* rock-salt CdSe, point defect Lu_Cd, 1 out of 16: r2SCAN meta-GGA substitutional energy -3.52 eV
* Sc3AuAl2 [P4/mmm]: r2SCAN meta-GGA length of lattice vector a 3.425 Å, c-axis lattice parameter 9.891 Å, crystal density 5.523 g cm⁻³, mean distance to the closest neighbouring atom 2.918 Å, mean interatomic distance between gold and its 8 nearest neighbouring atoms 2.919 Å
* VCl2I [Amm2], point defect I_Cl (q = 0) (site 2 of 3), 32 atoms/cell: r2SCAN+D3(BJ) near-Fermi-level density of states (DOS, window half-width ≈ 0.4 eV) 0.382 states/eV per atom, degree of spin polarisation around EF 96.74 %, net spin magnetic moment per cell 16 μB, largest single-site spin moment (m_max) 1.886 μB
* MgZn6S3Te4 [Cm]: HSE06 hybrid DFT calculated widest gap in the density of states around EF 1.990 eV, calculated ε(lowest unoccupied) − ε(highest occupied) 1.990 eV
* LuAlF6 [Fm-3m]: GGA-PBEsol (remark: doubtful) mh* (harmonic average over directions) 5.753 m₀
* Ag2Al [P-62m], point defect V_Al (q = 0) (site 1 of 2), 27 atoms/cell: HSE06 hybrid DFT (remark: doubtful) near-Fermi-level density of states (DOS, window half-width ≈ 0.4 eV) 0.171 states/eV per atom
* BaSr2La4O9 [R3]: GGA-PBEsol V/N 18.5 Å³/atom
* LiCaSb [Pnma], Ni substituting for Li, 1 in 8: r2SCAN meta-GGA (remark: doubtful) net spin magnetic moment per cell 1 μB
* BaIrNiZn(11-20) slab [R3m], film thickness 8.5 Å: r2SCAN meta-GGA surface energy per unit area 1.19 J m⁻²
* SrAg2Bi2(100) slab [P4/nmm], film thickness 9.5 Å: r2SCAN meta-GGA surface energy per unit area 0.55 J m⁻²
* Fe3Ge [Fm-3m], point defect Mo_Fe (next to 4 Fe and 4 Ge), 1 out of 24: MACE-MPA-0 (machine-learned potential) substitutional energy 0.67 eV
* Ga2TeS [P63mc]: PET-OMat-S+D3(BJ) (machine-learned potential) (remark: without LO-TO splitting) highest optical phonon frequency at Γ 304 cm⁻¹
* Pt2PdIn4 [R-3m]: PET-OMAD-S (machine-learned potential) V/N 20.8 Å³/atom
* Al4B4P2Sb5As [P1]: r2SCAN meta-GGA (remark: doubtful: the gap is so narrow that the bands may be crossed or inverted) calculated energy band gap 0.07 eV
* BaCa2MgSn2O8 [P-3]: rigid-ion Morse (force field) V/N 14.8 Å³/atom
* zinc-blende InN, point defect Br_N, 1 out of 16: HSE06 hybrid DFT (remark: doubtful: it includes the strain energy of another functional's geometry) substitutional energy 1.52 eV